Simulation summary

[HSE06 (partly with r2SCAN force constants) + T-matrix and Boltzmann transport] zinc-blende AlP (F-43m), Ru_Al, +1 charge state, 1 × 10²⁰ defects per cm³, excluding phonon scattering by free carriers (remark: the same calculation in r2SCAN missed its lab check on dopants that give free carriers): ⟨τph-def⁻¹⟩ at 1 THz (mass difference only) = 0.31 ns⁻¹, ⟨τph-def⁻¹⟩ at 1.5 THz (mass difference only) = 2.2 ns⁻¹, ⟨τph-def⁻¹⟩ at 2 THz (mass difference only) = 13 ns⁻¹, ⟨τph-def⁻¹⟩ at 3 THz (mass difference only) = 200 ns⁻¹, ⟨τph-def⁻¹⟩ at 4 THz (mass difference only) = 72 ns⁻¹, ⟨τph-def⁻¹⟩ at 6 THz (mass difference only) = 51 ns⁻¹
[r2SCAN-D4//ωB97X-D3(BJ)] the gas-phase protolysis WOCl3F + HCl → WOCl4 + HF (remark: the same calculation in ωB97M-V missed its lab check on transition metals' reaction enthalpies): heat of reaction ΔH at 298 K = 27.8 kJ/mol
[HISS] interstitial O in amorphous In-Ga-O with an In/Ga atomic ratio of 1/2, at a site where it relaxes in charge state 0 to a peroxide ion, with O–Ga bonds of 1.91 and 1.94 Å on one O and 1.99 and 2.03 Å on the other (remark: a learned potential made the glass; not checked against measurements, and a related check on crystals missed; one site in one model; includes a lasting rearrangement of the glass): charge-state transition level (0/2−) under the CBM = 1.55 eV
[r2SCAN+rVV10] Cu(100) clean surface, reaction AlMe3 → AlMe2* + Me* (dissociative adsorption), lateral cell area of 1.01 nm² (remark: the saddle may be that of another motion): Bader net atomic charge on the reacting Al atom, transition state = 2.04 e, Bader net atomic charge on the reacting C atom, transition state = -0.39 e
[rev-vdW-DF2//r2SCAN+rVV10] hydroxylated m-HfO2(-111) slab carrying 2.3 terminal OH and 2.3 bridging OH groups per square nanometre, reaction O-H* + SiH3Me → O-SiH2Me* + H2 (first ligand exchange), lateral cell size 1.31 nm² (remark: r2SCAN+rVV10 missed its lab check on barriers): barrier height ΔE‡ referenced to the adsorbed reactant state = 0.75 eV, energy of the transition state with respect to the infinitely separated reactants = 0.23 eV, reverse activation energy relative to the adsorbed products = 1.37 eV, overall barrier for reaction and desorption, taken as the largest uphill energy difference from any earlier to any later state = 0.75 eV
[DD-PBE0 on HSE06 geometries] monoclinic O2Zr, Al_Zr-H_i pair, charge +1, spin 1/2, about C1 symmetry, nucleus: Al with 6 O at 1.88 to 2.17 Å, part of the defect, 2.95 Å from the atom with the most spin (remark: a lower, rearranged state exists; the isotropic part lacks core polarization): ²⁷Al Fermi contact coupling A_iso = -1.11 MHz, b(²⁷Al) = (A∥ − A_iso)/2 = 0.54 MHz
[r2SCAN+rVV10] ZrCl4/InAs(110) adsorption system with a bare substrate, intact molecule, surface coverage 0.64 nm^-2: deformation energy of the surface = 0.41 eV, adsorbate distortion energy = 1.63 eV, adsorbate-surface interaction energy E_int at the adsorbed geometry = -3.35 eV, dispersion component of the adsorption energy from the nonlocal correlation functional = -0.44 eV, change in zero-point vibrational energy on adsorption = 0.01 eV, highest harmonic vibrational frequency of the adsorbate = 395 cm⁻¹
[binary-encounter-Bethe (BEB) theory on G0W0 levels//ωB97X-D3(BJ)] gaseous TaF3, name: tantalum trifluoride (remark: not checked against measurements): Maxwellian EII rate coefficient at kT_e = 2 eV = 5.2e-16 m³/s, Maxwellian EII rate coefficient at kT_e = 3 eV = 2.7e-15 m³/s, Maxwellian EII rate coefficient at kT_e = 5 eV = 1.3e-14 m³/s, Maxwellian EII rate coefficient at kT_e = 10 eV = 5.6e-14 m³/s
[TASK on r2SCAN geometries] hafnium-doped anatase TiO2 (I41/amd), 6.25% Ti-site substitution, 1.8×10²¹ cm⁻³, periodic neutral impurities, r2SCAN lattice of the undoped host, spin-orbit coupling neglected (remark: not checked against measurements): number of delocalized host-band carriers per dopant atom = 0.00
[HSE] 3C-CSi, B_C-B_C pair, 3C polytype, charge +1, spin 1/2, about Cs symmetry, nucleus: Si with 3 C at 1.86 to 1.90 Å and 1 B at 2.14 Å, 2.14 Å from the atom with the most spin, mean of 2 alike (remark: probably depends on the cell's size; the isotropic part lacks core polarization): ²⁹Si principal hyperfine coupling constant (smallest in magnitude) = 2.51 MHz, ²⁹Si A-tensor principal component of second-largest magnitude = 3.14 MHz, largest-magnitude principal value of the ²⁹Si hyperfine tensor = -14.3 MHz
[RPBE on r2SCAN+rVV10 geometries] shorted MFM stack of RuAl(110)/o-Hf0.5Zr0.5O2(001) (Pca21)/RuAl(110), 8 cation planes thick, ordered alloy, CsCl-type RuAl strained to fit the film, abrupt single-domain model, polarization counted from cubic fluorite, with 1/2 N added for each outermost cation at its top interface, at the bottom electrode (remark: the same calculation in r2SCAN+rVV10 missed its lab check; includes any change in the interface's bonding): ΔΦB for electrons (P away from electrode − P toward electrode) = -0.09 eV
[HISS] O-deficient site (V_O) with added H close to the a-HfO2/a-InGaZn4O7 interface, in the amorphous InGaZn4O7, 0.6 Å away from interface 1 (remark: one site in one model; the defect moves or rebonds away from this site; a lower state of another sort isn't counted; a lower structure may be missing; the passivant doesn't stay bonded at the defect; a nearby site is lower; includes a wider rearrangement of the stack; its depth differs with its charge; not checked against measurements): hydrogen binding energy (positive when bound, relative to the free atom) for EF at the bottom of the conduction band of amorphous InGaZn4O7 = 3.32 eV
[HSE06 on r2SCAN geometries] amorphous InGaZnO_x (In/Ga/Zn molar ratio 2/1/2), Zn atom (bonded to 4 O; 3.02 Å from the defect) at interstitial H (charge -1; as H on metal; nearest metals Ga at 1.7 Å, In at 1.8 Å, Zn at 3.0 Å, In at 3.0 Å and Zn at 3.1 Å) (remark: such values missed their lab check; a learned potential made the glass; usually not the lowest form at this charge; includes a lasting rearrangement of the glass): C_Q (e²qQ/h) of ⁶⁷Zn = 15.6 MHz
[HSE06 (partly with r2SCAN force constants) + T-matrix] rhombohedral GaInO4Zn (R3m), Au_In, ordered cell, defect charge +2 (remark: not checked against measurements; the defect's scattering is probably a little low; a charged defect's resonance can depend on the cell's size; the change in the bonds probably reaches beyond the atoms calculated; the real, disordered material conducts heat much less well): frequency of the lowest phonon-scattering resonance, sharp or broad, determined from scattering phase shifts = 2.5 THz
[harmonic transition-state theory on r2SCAN+rVV10//rev-vdW-DF2] Ti(CH3)Cl3(ad) + H(ad) → Ti(CH3)Cl2(ad) + HCl(ad) on TiSi2(021) (C49 phase, Si termination, a < c < b) (remark: the same calculation in rev-vdW-DF2 missed its lab check on barriers; an adsorbed state has a lower form, perhaps behind a barrier; only an estimate, as no saddle converged): 200 °C forward rate constant per site at unit coverages, log10(k/s⁻¹) = 1.9, 300 °C forward rate constant per site at unit coverages, log10(k/s⁻¹) = 3.8, 400 °C forward rate constant per site at unit coverages, log10(k/s⁻¹) = 5.1
[r2SCAN molecular dynamics] Sb2Te3, recoil event initiated on the antimony sublattice, tetradymite structure, PKA bonded to 6 Te, 140-atom supercell at 0 K, r2SCAN+rVV10 lattice, recoil along [-0.84 1 -0.16 -0.28], 14° from the nearest bond direction, impact parameter 0.8 Å with the Te atom 3.1 Å ahead, single trajectory at 10.9 eV recoil energy: number of surviving interstitials, off-site atoms and antisites = 1, like-atom replacement count = 0.00, final PKA displacement = 0.1 angstrom
[r2SCAN-D4//ωB97X-D3(BJ)] gas-phase reaction Ru(dmpd)2 + SiH(NH2)3 → RuH(dmpd) + Si(NH2)3(CH(C(CH2)(CH3))2), second reactant: a molecular model of a hydride on nitride; surface modeled: silicon nitride; dmpd: 2,4-dimethylpentadienyl (remark: not checked against measurements): heat of reaction ΔH at 298 K = 243.4 kJ/mol
[HSE06 on r2SCAN geometries] amorphous indium-gallium oxide (1:5 In:Ga), Ga atom (neighbours O at 1.82, 1.86, 1.87 and 1.93 Å; nearest metal Ga at 2.88 Å; 2.46 Å from the defect) at interstitial H (charge +1; as a hydroxyl; nearest metals Ga at 2.5 Å, In at 2.6 Å, Ga at 2.6 Å, Ga at 2.7 Å and In at 2.8 Å) (remark: such values missed their lab check; a learned potential made the glass): gallium-71 quadrupolar coupling C_Q = 23.1 MHz, quadrupolar asymmetry parameter ηQ = 0.09
[PBEsol on rescaled r2SCAN geometries] one additional B atom incorporated in an amorphous Ti35Al15N50 matrix, averaged over cells, excluding ZPE (remark: not checked against measurements; the glass itself settled at a site, which makes this unsure; a most stable site has a host atom moved to another place, and a lower one may have been missed; a site's energy may be too low, if the glass itself settled; a cell of the glass isn't fully settled; a learned potential made the glass): lowest-energy-site solution energy per atom vs. α-rhombohedral B = -0.73 eV
[rev-vdW-DF2] SiH3SiH2 adsorbed on Si-terminated NbSi2(10-12) precovered with 13.7 Si per nm², 1.53 nm² cell (remark: the layer has a lower arrangement that the search missed): minimum Si(ads)-Si(surf) bond distance = 2.35 angstrom, longest Si-H bond length in the adsorbate = 1.50 angstrom, adsorbate Si–Si bond length = 2.35 angstrom
[DD-PBE0 on HSE06 geometries] GaN, Sc_Ga-Va_Ga pair, charge -1, spin 1, about Cs symmetry, nucleus: Ga with 4 N at 1.85 to 1.98 Å, 3.31 Å from the atom with the most spin, mean of 2 alike (remark: the isotropic part lacks core polarization): gallium-69 contact hyperfine constant = -6.65 MHz, dipolar hyperfine coupling T(⁶⁹Ga) (A∥ = A_iso + 2T) = -0.25 MHz
[LAK on r2SCAN geometries] amorphous indium-gallium oxide (2:1 In:Ga), In atom (bonded to 6 O; 3.98 Å from the defect) at an O vacancy (charge +2; the missing O was bonded to 3 In and 1 Ga; nearest metals Ga at 1.8 Å, In at 2.1 Å, In at 2.1 Å, In at 2.6 Å and Ga at 3.8 Å) (remark: such values missed their lab check, which had only other elements; a learned potential made the glass; includes a lasting rearrangement of the glass; the sign means little, as η is near 1): QCC C_Q for In-115 = -269 MHz
[RPBE on r2SCAN geometries] tetragonal Al3Ru2 (I4/mmm), Ga_Al, most stable of the symmetry-inequivalent sites, chemical-potential limits from the pure elements or the onset of spontaneous vacancies, other compounds neglected (remark: not checked against measurements): defect formation energy of dissolved Ga, Ru-rich chemical potentials, bulk Ga reference = -0.51 eV, defect formation energy of dissolved Ga, Al-rich chemical potentials, bulk Ga reference = 0.61 eV
[DD-PBE0 on HSE06 geometries] diamond cubic Si (Fd-3m), Bi on Si's site, charge 0, spin 1/2, about Td symmetry (remark: the cell is far too small for this state): sum of Bi atomic spin populations = 0.01 electrons, sum of Si atomic spin populations = 0.99 electrons